First-principles data

At the revPBE level, Hf2SrBaO6 [Amm2, orthorhombic] (remark: doubtful: it includes the strain energy of another functional's geometry) shows a formation energy from the elements of -3.11 eV/atom.
According to PBE+D3(BJ), MoSSe [Cm, monoclinic] has a formation energy from the elements of -0.85 eV/atom.